Calculated properties

At the HSE06@PBE level, the (010) surface of Pb2STe (C2/m) (11.0 Å film) (remark: doubtful: the step to a band edge, which was taken from another method's bands, may not hold here) shows an EA of 4.1 eV.